Crystal; Space group; Theory; Remark; Alloy formation enthalpy from the P4/mmm parent compounds Ti3MoCu2 and Ti3MoNi2 [meV atom⁻¹]
Ti6Mo2Cu3Ni; I4mm, no. 107; HSE; doubtful: the cell and its end members may not have kept one structure; 3.495